Simulation summary

Task: estimate the DFT (r2SCAN) result for an O atom (bonded to 3 In and 1 Ga; 3.18 Å from the defect) at interstitial H (charge -1; as H on metal; nearest metals In at 1.8 Å, Ga at 2.1 Å, In at 2.3 Å, Ga at 3.3 Å and In at 3.4 Å) in non-crystalline In-Ga oxide of metal composition In:Ga = 1:1 (remark: such values missed their lab check; a learned potential made the glass; usually not the lowest form at this charge).
Answer: ¹⁷O quadrupole coupling C_Q (eQV_zz/h) 2.60 MHz and electric-field-gradient (EFG) asymmetry η 0.31

Q: What does HSE06 on r2SCAN geometries give for an O atom (bonded to 2 In and 2 Zn; 3.14 Å from the defect) at interstitial H (charge -1; as a hydroxyl; nearest metals Ga at 2.4 Å, In at 2.6 Å, Zn at 2.7 Å, In at 2.7 Å and In at 2.9 Å) in amorphous In-Ga-Zn oxide (In:Ga:Zn = 3:1:2) (remark: such values missed their lab check; a learned potential made the glass; metals trap two of the electrons, and in HSE06 such forms are almost never as stable as charge +1; includes a lasting rearrangement of the glass)?
A: The ¹⁷O quadrupole coupling C_Q (eQV_zz/h) is 1.33 MHz.